Computed values

Task: estimate the r2SCAN with HSE06 band edges result for a Cl substitutional on O (Cl_O) in LuY₃O₆ in C2 (4c position, (x, y, z) = (0.14, 0.38, 0.26), growth chemical potentials minimizing the defect's E_form) (remark: further charges may be stable).
Answer: formation energy in the +1 charge state with the Fermi level at the valence band maximum -2.68 eV and formation energy in the -1 charge state with the Fermi level at the valence band maximum 7.91 eV

Task: estimate the DFT-HSE06 result for Sb vacancy in LaSbS2Br2 in P21/c (site 4e at 0.23 0.66 0.95).
Answer: (+1/-1) charge transition level above the VBM 1.00 eV, (+1/-1) charge transition level below the CBM 1.99 eV, (-1/-3) charge transition level above the VBM 2.33 eV and (-1/-3) charge transition level below the CBM 0.66 eV